How well do first-principles methods describe alpha-Ca3N2?

Formation energy: calculated: r2SCAN+rVV10 -0.999 eV/atom; DFT (r2SCAN) -0.953 eV/atom; r2SCANh -0.927 eV/atom | expt.: -108.2 kcal/mol, or -0.9384 eV/atom (formation enthalpy, 298 K); -103.2 kcal/mol, or -0.895 eV/atom (formation enthalpy); -436 kJ/mol, or -0.904 eV/atom (formation enthalpy, 298 K); -455.6 kJ/mol, or -0.9444 eV/atom (formation enthalpy)
Band gap: calculated: hybrid DFT (HSE06) 2.05 eV; r2SCAN+rVV10 1.50 eV; r2SCANh 2.11 eV; GW (G₀W₀@r2SCAN) 2.19 eV; DFT (r2SCAN) 1.54 eV | expt.: 1.55 eV (α, anti-bixbyite)
Density: calculated: DFT (r2SCAN) 2.66 g/cm³; r2SCAN+rVV10 2.68 g/cm³; r2SCANh 2.66 g/cm³ | expt.: 2.63 g/cm³ (288 to 298 K); 2.6 g/cm³ (298 K)